DFT results

formula  symmetry  system  method  IP [eV]
Rb$_2$AgPS$_4$(001)  P-1  film 10.1 angstroms in thickness  mBEEF  4.39
HfTi$_2$Se$_6$  P-31m  2D slab, 1L  r2SCAN+rVV10  5.48